Computed values

amorphous HfO2 with a surface OH density of 6.7 nm⁻², surface Hf atom (bonded to 6 O, and to P of the adsorbate; 3.3 Å below the adsorbate-free surface's top heavy atom) beside intact adsorbed PH3, areal coverage of 0.84 per square nanometer by HSE06 ΔSCF on r²SCAN+rVV10 geometries (remark: its lab check passed, but had no case like this; one small patch, and a learned potential made the glass; its calibration, in a metal, may not carry over; less sure for a transition metal in a compound) → E_B(Hf 4f7/2) (adsorbate-free surface E_vac = 0, calibrated to one experimental line) 20.74 eV
reaction Ti(N(CH3)2)2(NH3)Cl* → Ti(N(CH3)2)2(NH2)Cl* + H* on N/Ti-terminated TiN(100) by r²SCAN+rVV10//rev-vdW-DF2 (remark: the same calculation in rev-vdW-DF2 missed its lab check) → energy barrier for the surface reaction from the adsorbed initial state 0.71 eV
otherwise H-covered Si(001)-2×1, reaction Si3H8(g) → SiH(SiH3)2* + H* (dissociative adsorption) at the two atoms of one dimer (bare Si and bare Si), 2.36 nm² cell by transition-state theory on rev-vdW-DF2//r²SCAN+rVV10 (remark: r2SCAN+rVV10 missed its lab check on barriers) → log10(rate/s⁻¹) per free site from the gas at 1 Torr, 400 °C 2.6, log10(rate/s⁻¹) per free site from the gas at 1 Torr, 600 °C 2.2, log10(rate/s⁻¹) per free site from the gas at 1 Torr, 800 °C 2.0, log10(rate/s⁻¹) per free site from the gas at 1 Torr, 1000 °C 1.9, log10 k_ads→TS (k in s⁻¹) at 400 °C 11.2, log10 k_ads→TS (k in s⁻¹) at 600 °C 11.7
gas-phase dissociation AlH2(OSiMe3)⁺ → AlH(OSiMe3) + H⁺ by ωB97M-V//ωB97X-D3(BJ) (remark: not checked against measurements) → D(0 K) 7.96 eV
the reaction IrF6* → IrF5* + F* on Ir(111) precovered with 5.8 CH3 per nm², 1.03 nm² cell by harmonic transition-state theory on RPBE//rev-vdW-DF2 (remark: the saddle has no imaginary mode on a rigid slab; may be too fast, as any rise to the separated fragments isn't counted) → log10 of the forward rate coefficient in s⁻¹ at 200 °C 3.9, log10 of the forward rate coefficient in s⁻¹ at 300 °C 5.4, log10 of the forward rate coefficient in s⁻¹ at 400 °C 6.4, log10 of the reactive sticking coefficient at 300 °C, neglecting site blocking by the layer -5.6
Hf2Al in I4/mcm by optB88-vdW//rev-vdW-DF2 → harmonic formation enthalpy at 298 K -0.256 eV per atom
amorphous oxide of Ga and Zn in the atomic ratio 5:1, Ga atom (bonded to 4 O; 3.77 Å from the defect) at interstitial H (charge +1; as a hydroxyl; nearest metals Zn at 2.4 Å, Ga at 2.6 Å, Ga at 2.6 Å, Zn at 2.8 Å and Zn at 2.8 Å) by LAK on r²SCAN geometries (remark: such values missed their lab check; a learned potential made the glass) → ⁷¹Ga quadrupolar coupling constant C_Q 26.0 MHz
bare (110) face of tungsten, reaction Hf(OiPr)4 → C12H27HfO4* + H* (by C-H scission; Hf(OiPr)4 = tetraisopropoxohafnium) at a full inhibitor layer of acetylacetone (enol) (bound by Hacac → C5H7O2* + ½ H2; 2.7 per nm²), simulation cell cross-section 1.48 nm² by r²SCAN+rVV10 → Bader atomic charge of the W atom taking part in the reaction, at the transition state 0.38 e, Bader atomic charge of the C atom taking part in the reaction, at the transition state -0.26 e, Bader atomic charge of the H atom taking part in the reaction, at the transition state -0.22 e